- amorphous SiO2 surface bearing 1.4 free OH groups per square nanometer, etch step (*O)3Si(OH) + HF(g) + HF(g) → (*O)3SiF + HF(g) + H2O(g) (HF replacing OH, with a second HF as the proton's relay), reaction site: Si, initial bonds to O: 1.62, 1.63, 1.65 and 1.66 Å, bond broken: 1.62 Å, cell area: 1.45 nm²: rev-vdW-DF2//r2SCAN+rVV10 (remark: r2SCAN+rVV10 missed its lab check on barriers; a higher saddle may lie on the way; one patch of a glass that a learned potential made; one site of one small amorphous model; the surface is metastable, as it has a lower form) activation energy from the adsorbed state 1.01 eV, energy of the transition state with respect to the infinitely separated reactants -0.30 eV, energy barrier for the back reaction from the adsorbed product complex 0.52 eV, maximum energy increase from any state to any later state along the reaction path, counting desorption 1.01 eV
- mono-H-terminated Si(111), one H per top-layer Si, etch step (*Si)SiF3 + HF(g) + H2O(g) → *SiH + H2O(g) + SiF4(g) (HF breaking the last Si-Si back bond, with H2O as the proton's relay; once the site has reacted with 2 HF), surface unit cell of 1.15 nm²: RPBE//r2SCAN+rVV10 (remark: r2SCAN+rVV10 missed its lab check on barriers; a lower path may exist) activation energy from the adsorbed state 1.17 eV, ETS − E_separated reactants 0.90 eV, energy barrier of the back reaction from the adsorbed products 1.81 eV, highest overall barrier between any state and a later state, with the desorption step counted 1.43 eV